Calculated properties

According to r²SCAN with HSE06 band edges, Ti on Ta's site in Y3TaO7 in C2221 (remark: further charges may be stable) has a number of unpaired electrons in the +1 charge state of 0.00, a number of unpaired electrons in the 0 charge state of 1, a number of unpaired electrons in the -1 charge state of 0.00 and a number of unpaired electrons in the -2 charge state of 1. At the r²SCAN with HSE06 band edges level, C substituting for O in tin oxide (Sn₃O₄) in P4₂/mbc (site 8h at 0.1 0.62 0) (remark: further charges may be stable) shows a number of unpaired electrons in the 0 charge state of 0.00, a number of unpaired electrons in the -1 charge state of 1 and a number of unpaired electrons in the -2 charge state of 0.00. According to r²SCAN with HSE06 band edges, V on Sr's site in Ba3SrO4 in Cmmm has a number of unpaired electrons in the +3 charge state of 0.00, a number of unpaired electrons in the +2 charge state of 1 and a number of unpaired electrons in the 0 charge state of 3. According to r²SCAN+rVV10 with HSE06 band edges, a Cd antisite on the Ge site in chalcopyrite CdGeAs₂ (remark: further charges may be stable) has a number of unpaired electrons in the -1 charge state of 1 and a number of unpaired electrons in the -2 charge state of 0.00. At the r²SCAN+rVV10 with HSE06 band edges level, Ni substituting for W in tungsten molybdenum sulfide (WMoS₄) in Amm2 shows a number of unpaired electrons in the +1 charge state of 1, a number of unpaired electrons in the 0 charge state of 2, a number of unpaired electrons in the -1 charge state of 1 and a number of unpaired electrons in the -2 charge state of 0.00. At the r²SCAN with HSE06 band edges level, Al substituting for Mg in MgSe₂O₅ in Pbcn shows a number of unpaired electrons in the +1 charge state of 0.00, a number of unpaired electrons in the 0 charge state of 1 and a number of unpaired electrons in the -1 charge state of 0.00. According to r²SCAN with HSE06 band edges, Cr on Zr's site in HfZrO4 in Cmmm has a number of unpaired electrons in the +2 charge state of 0.00, a number of unpaired electrons in the +1 charge state of 1, a number of unpaired electrons in the 0 charge state of 2, a number of unpaired electrons in the -1 charge state of 3 and a number of unpaired electrons in the -2 charge state of 4. At the r²SCAN with HSE06 band edges level, the Mg vacancy in double perovskite Sr₂MgUO₆ (remark: further charges may be stable) shows a number of unpaired electrons in the +4 charge state of 0.00, a number of unpaired electrons in the +2 charge state of 0.00, a number of unpaired electrons in the +1 charge state of 1, a number of unpaired electrons in the -1 charge state of 1 and a number of unpaired electrons in the -2 charge state of 0.00. At the r²SCAN+rVV10 with HSE06 band edges level, Cr substituting for Sc in BaCuScTe₂Se in Cmcm shows a number of unpaired electrons in the 0 charge state of 3 and a number of unpaired electrons in the -1 charge state of 4. At the r²SCAN with HSE06 band edges level, interstitial H in rutile (TiO₂) (remark: further charges may be stable) shows a number of unpaired electrons in the +1 charge state of 0.00 and a number of unpaired electrons in the 0 charge state of 1. According to r²SCAN with HSE06 band edges, the O vacancy in nickel scandium oxide (Ni₂Sc₂O₇) in Fd3̄m (site 48f at 0.34 0.12 0.12) has a number of unpaired electrons in the +2 charge state of 0.00, a number of unpaired electrons in the +1 charge state of 1 and a number of unpaired electrons in the 0 charge state of 2. At the r²SCAN with HSE06 band edges level, interstitial Pt in PtS in P42/m (remark: further charges may be stable) shows a number of unpaired electrons in the +2 charge state of 0.00, a number of unpaired electrons in the +1 charge state of 1 and a number of unpaired electrons in the 0 charge state of 0.00. According to r²SCAN with HSE06 band edges, Ba on Zr's site in BaZrO3 in I4/mcm has a number of unpaired electrons in the +3 charge state of 1, a number of unpaired electrons in the +2 charge state of 0.00, a number of unpaired electrons in the 0 charge state of 0.00 and a number of unpaired electrons in the -2 charge state of 0.00. According to r²SCAN+rVV10 with HSE06 band edges, Eu on Sb's site in BaSb2Se4 in P21/c (site 4e at 0.4 0.03 0.59) has a number of unpaired electrons in the 0 charge state of 6 and a number of unpaired electrons in the -1 charge state of 7. At the r²SCAN with HSE06 band edges level, Fe on Mg's site in MgCdSi2As4 in I-4 shows a number of unpaired electrons in the +1 charge state of 5, a number of unpaired electrons in the 0 charge state of 4 and a number of unpaired electrons in the -1 charge state of 3. At the r²SCAN with HSE06 band edges level, Mo on Y's site in Y2MoO3(SeO3)3 in P-1 (site 2i at 0.2 0.18 0.17) shows a number of unpaired electrons in the +3 charge state of 0.00, a number of unpaired electrons in the +2 charge state of 1, a number of unpaired electrons in the +1 charge state of 2, a number of unpaired electrons in the 0 charge state of 1, a number of unpaired electrons in the -1 charge state of 0.00 and a number of unpaired electrons in the -2 charge state of 1. At the r²SCAN with HSE06 band edges level, Mg on In's site in InGa7O12 in P-1 (remark: further charges may be stable) shows a number of unpaired electrons in the 0 charge state of 1 and a number of unpaired electrons in the -1 charge state of 0.00. According to r²SCAN with HSE06 band edges, La substituting for Sr in Sr₂Ge₃O₈ in C2/m has a number of unpaired electrons in the +1 charge state of 0.00, a number of unpaired electrons in the 0 charge state of 1 and a number of unpaired electrons in the -1 charge state of 0.00. According to r²SCAN with HSE06 band edges, P on S's site in Ag2GeS3 in Cmc21 (site 4a at 0 0.36 0.83) (remark: further charges may be stable) has a number of unpaired electrons in the +1 charge state of 0.00, a number of unpaired electrons in the 0 charge state of 1 and a number of unpaired electrons in the -1 charge state of 0.00. At the r²SCAN with HSE06 band edges level, interstitial H in Mg₂(SeO₃)F₂ in Pnma shows a number of unpaired electrons in the +1 charge state of 0.00, a number of unpaired electrons in the 0 charge state of 1 and a number of unpaired electrons in the -1 charge state of 0.00. At the r²SCAN with HSE06 band edges level, Mg substituting for Lu in M-fergusonite LuNbO₄ shows a number of unpaired electrons in the +3 charge state of 0.00, a number of unpaired electrons in the +2 charge state of 1, a number of unpaired electrons in the +1 charge state of 0.00 and a number of unpaired electrons in the -1 charge state of 0.00. According to r²SCAN+rVV10 with HSE06 band edges, Fe substituting for Ba in Ba₅Se₄S in Immm (site 4i at 0 0 0.4) has a number of unpaired electrons in the +4 charge state of 4, a number of unpaired electrons in the +1 charge state of 5, a number of unpaired electrons in the 0 charge state of 4 and a number of unpaired electrons in the -1 charge state of 3. At the r²SCAN with HSE06 band edges level, an Al interstitial in lithium aluminum nitride (Li₃AlN₂) in Ia3̄ (remark: further charges may be stable) shows a number of unpaired electrons in the +3 charge state of 0.00, a number of unpaired electrons in the +2 charge state of 1 and a number of unpaired electrons in the +1 charge state of 0.00. At the r²SCAN with HSE06 band edges level, an O interstitial in clinoenstatite (MgSiO₃) in P2₁/c (remark: further charges may be stable) shows a number of unpaired electrons in the 0 charge state of 0.00, a number of unpaired electrons in the -1 charge state of 1 and a number of unpaired electrons in the -2 charge state of 0.00. At the r²SCAN with HSE06 band edges level, Cu substituting for Ga in beta-Ga₂O₃ in C2/m (site 4i at 0.34 0 0.19) (remark: further charges may be stable) shows a number of unpaired electrons in the 0 charge state of 2 and a number of unpaired electrons in the -1 charge state of 1. At the r²SCAN with HSE06 band edges level, the Te vacancy in Ge(TeO₃)₂ in P2₁/c shows a number of unpaired electrons in the +1 charge state of 1, a number of unpaired electrons in the 0 charge state of 2, a number of unpaired electrons in the -1 charge state of 1, a number of unpaired electrons in the -2 charge state of 0.00, a number of unpaired electrons in the -3 charge state of 1 and a number of unpaired electrons in the -4 charge state of 0.00. According to r²SCAN with HSE06 band edges, N substituting for O in double perovskite La₂MgTiO₆ (site 4e at 0.26 0.71 0.04) (remark: further charges may be stable) has a number of unpaired electrons in the +3 charge state of 0.00, a number of unpaired electrons in the +2 charge state of 1, a number of unpaired electrons in the 0 charge state of 1 and a number of unpaired electrons in the -1 charge state of 0.00. According to r²SCAN with HSE06 band edges, La substituting for Ca in Na₂Ca₃Si₆O₁₆ in P1̄ (site 2i at 0.4 0.65 0.98) (remark: further charges may be stable) has a number of unpaired electrons in the +1 charge state of 0.00 and a number of unpaired electrons in the 0 charge state of 1. According to r²SCAN with HSE06 band edges, Sn substituting for In in yttrium indium oxide (Y₃InO₆) in R3̄ (site 3a at 0 0 0) has a number of unpaired electrons in the +1 charge state of 0.00, a number of unpaired electrons in the 0 charge state of 1 and a number of unpaired electrons in the -1 charge state of 0.00. At the r²SCAN with HSE06 band edges level, a Mg interstitial in magnesium mercury sulfide (Mg₃HgS₄) in P4̄3m shows a number of unpaired electrons in the +2 charge state of 0.00, a number of unpaired electrons in the +1 charge state of 1 and a number of unpaired electrons in the 0 charge state of 0.00. According to r²SCAN with HSE06 band edges, Mg substituting for Na in burpalite (Na₂CaZrSi₂O₇F₂) (site 4e at 0.11 0.07 0.12) has a number of unpaired electrons in the +1 charge state of 0.00 and a number of unpaired electrons in the 0 charge state of 1. According to r²SCAN+rVV10 with HSE06 band edges, S on Al's site in Mg2Al2S5 in P-3m1 has a number of unpaired electrons in the +1 charge state of 0.00, a number of unpaired electrons in the 0 charge state of 1, a number of unpaired electrons in the -1 charge state of 0.00, a number of unpaired electrons in the -2 charge state of 1 and a number of unpaired electrons in the -3 charge state of 0.00.